Computed values

When Hf2TiSiO8 (I-4m2, #119) is calculated with DFT (PBEsol), the average electron effective mass is 1.67 mₑ. We ran DFT-LDA on Ga3P2As (P3m1, #156) and found that its theoretical bandgap is 1.15 eV. We ran revPBE+D3(BJ) on magnesium antimonide (Mg2Sb) (Fm-3m, #225) and found that its wavenumber of the lowest-lying optical phonon at the Brillouin zone centre (negative if imaginary) is 190.0 1/cm. When cubic BZO (-1.6% (110) biaxial strain) is calculated with rigid-ion Morse (force field), the energy relative to the unstrained structure is 8.458 meV atom⁻¹ and the ⟨σ∥⟩ (tension positive) is -5.898 GPa. We ran DFT-LDA on SnSi2CGe2 (Imm2) (+0.8% uniaxial strain along [010]) and found that its near-Fermi-level density of states (DOS, window half-width ≈ 0.2 eV) is 0.021 states/eV per atom, its energy relative to the unstrained structure is 0.608 meV atom⁻¹ and its uniaxial stress σ (positive in tension) is 1.364 GPa. We ran HSE06@PBE on strontium magnesium hydride (SrMgH4) (Cmc21, #36) (pressure: 6 GPa) and found that its theoretical minimum direct energy gap is 3.953 eV. We ran DFT (PBEsol) on intermetallic IrPt7 (Cmmm, #65) (-0.5% (001) biaxial strain) and found that its mean atomic volume is 14.9 Å3/atom. When Ta4GeC3 (P-43m) is calculated with WC, the near-Fermi-level density of states (DOS, window half-width ≈ 0.2 eV) is 0.364 states/eV per atom. When tantalum titanium silicide (TaTi3Si4) (Pmmm, #47) is calculated with DFT-LDA, the formation enthalpy is -0.54 eV atom⁻¹. We ran DFT (PBE) on L12 Ni3Pt (Pm-3m) (+2.25% biaxial strain in the (001) plane) and found that its mean atomic volume is 12.4 Å3/atom. When BaSrFeBiSe6 (F-43m) is calculated with SCAN, the near-Fermi-level density of states (DOS, window half-width ≈ 0.2 eV) is 0.507 states/eV per atom, the spin polarisation in the vicinity of the Fermi level is 25.12 % and the maximum local spin moment is 3.242 Bohr magnetons. When BiPTe2 (P3m1, #156) is calculated with PBE+D3(BJ), the mean atomic volume is 27.9 Å3/atom. When Cu5FBr4 (I4/mmm, #139) (pressure: 9 GPa) is calculated with r2SCAN meta-GGA, the mean atomic volume is 16.6 Å3/atom. When lithium manganese telluride (LiMn2Te4) (Fd-3m, #227) (spin-polarized, FM) is calculated with DFT-LDA (remark: doubtful: the average over energy may be far from the value at the Fermi level itself, and can even change the other way), the spin polarisation in the vicinity of the Fermi level is 11.60 %. We ran PBE+D3(BJ) on ordered Sn1.5Ge0.5C (I-4m2, #119) (+2% axial strain in the [110] direction) and found that its mean atomic volume is 19.9 Å3/atom. When strontium iron niobium oxide (Sr3FeNb2O9) (P-3m1, #164) is calculated with r2SCAN meta-GGA, the maximum local spin moment is 3.890 Bohr magnetons. We ran DFT-LDA on copper indium scandium oxide (Cu2InScO4) (P2/m, #10) and found that its mean atomic volume is 12.8 Å3/atom. When ordered Hf0.25Zr0.5Ti0.25O2 (Pm, #6) is calculated with DFT (PBEsol) (remark: doubtful), the mh* (harmonic average over directions) is 1.570 mₑ. We ran DFT-LDA on scandium indium aluminum arsenide (ScInAl2As4) (P3m1, #156) (+0.75% (0001) biaxial strain) and found that its mean atomic volume is 25.1 Å3/atom. We ran r2SCAN meta-GGA on barium titanium tin oxide (Ba3Ti2SnO9) (P4/mmm, #123) and found that its average electron effective mass is 0.71 mₑ. We ran SevenNet-0 (machine-learned potential) on lead antimonide (PbSb) (P-6m2, #187) and found that its mean atomic volume is 29.9 Å3/atom. When intermetallic W2Nb3 (Fmmm, #69) ((001)-plane biaxial strain: +2%, cell clamped out of plane) is calculated with DFT (PBE), the near-Fermi-level density of states (DOS, window half-width ≈ 0.2 eV) is 0.819 states/eV per atom. When Ni5Cu3Al4 (P3m1) is calculated with DFT (PBEsol), the mean atomic volume is 11.6 Å3/atom. We ran DFT (PBEsol) on intermetallic LaGa2 (P6/mmm, #191) (at the lattice parameters of YGa2) and found that its bulk modulus K is 118 GPa. When InAl5As6 (P3m1) (+3.6% shear strain between [1-100] and [11-20]) is calculated with HSE06@PBE, the theoretical bandgap is 1.38 eV. We ran DFT (PBE) on BaSrCaMgSi2O8 (P3m1, #156) (-1.5% axial strain in the [0001] direction) and found that its energy relative to the unstrained structure is 2.253 meV atom⁻¹ and its uniaxial stress σ (positive in tension) is -3.507 GPa. We ran r2SCAN meta-GGA on InGa3As3Sb (Cm) (+4.5% uniaxial strain along [001]) and found that its mean atomic volume is 26.3 Å3/atom. When ordered Sn0.2Ge0.8S0.2Te0.8 (R3m, #160) is calculated with DFT (PBE), the mh* (harmonic average over directions) is 0.227 mₑ. When SnSi3 (P-4m2) (-1% biaxial strain in the (110) plane) is calculated with DFT (PBEsol) (remark: doubtful: the gap is so narrow that the bands may be crossed or inverted), the theoretical minimum direct energy gap is 0.301 eV. Experimentally, ZnY (Pm-3m) has a band gap of 0 eV (a metal, no gap). When B2 ZnY is calculated with r2SCAN meta-GGA, the theoretical bandgap is 0.00 eV. When Li2Ca4ZnCd (R-3m) is calculated with PET-MAD-S 1.6 (machine-learned potential), the mean atomic volume is 27.6 Å3/atom. When Ti3SiO8 (P2/m, #10) (-1.2% (001) biaxial strain) is calculated with DFT (PBE), the mh* (harmonic average over directions) is 2.412 mₑ.